DFT results

[DFT-r2SCAN] Rb2Cd2SSe2 in C2/m, neutral Cd vacancy (VCd), cell size N_atoms = 28: max. atomic spin moment ms = 0.410 Bohr magnetons